DFT results

TaGe2 (space group P6222), (11-20) surface, 9.1 Å film by HSE06 => theoretical energy gap 0.00 eV; vs experimental value: bulk TaGe2 (C40, P6222): band gap 0 eV (a metal, no gap)
tetragonal Au5Zn4Ge (space group P4/mmm) by r2SCAN => lowest Γ-point phonon frequency excluding acoustic modes (imaginary reported as negative) 27.74 cm-1
orthorhombic K2LiAs (space group Cmcm), Va_K×, 32-atom cell by r2SCAN (remark: doubtful: the moment doesn't fit the electron count, so bands are partly filled on this k-mesh) => cell spin magnetic moment 0.759 μ_B, maximum spin magnetic moment on a single atom 0.217 μ_B
tetragonal HfZrMoZn (space group P4mm), Ti_Zr, 1 in 8 by HSE06 => electronic density of states near the Fermi level (within about 0.4 eV) 0.704 states/eV per atom
ZnTe, Ni_Zn, 1 in 27 by LDA => cell spin magnetic moment 2 μ_B, maximum spin magnetic moment on a single atom 0.990 μ_B
tetragonal PtNi4Cu4 (space group I4/mmm), (110) surface, 10.7 Å film by HSE03 => theoretical energy gap 0.00 eV
rhombohedral MgCd3S2Se2 (space group R3m), (11-20) surface, 8.4 Å film by HSE06 => CBM depth below vacuum 3.81 eV
K3Rb2AuO2Te (space group P-4m2) by r2SCAN => theoretical energy gap 1.50 eV